We ran HSE06 hybrid DFT on Mg on Hf's site next to S on O's site in monoclinic HfO2 (P21/c) (charge +1, spin 1/2, on the O site with 3 Hf at a mean 2.08 Å, about C1 symmetry, nucleus: O with 4 Hf at 2.12 to 2.37 Å, 3.14 Å from the atom with the most spin) (remark: this charge is never the stable one) and found that its smallest-magnitude principal value of the ¹⁷O hyperfine tensor is -1.91 MHz, its principal component of A(¹⁷O) with the second-largest magnitude is -1.94 MHz, its ¹⁷O principal hyperfine coupling constant (largest in magnitude) is -14.2 MHz and its core spin-polarisation contribution to A_iso(¹⁷O) is 3.25 MHz.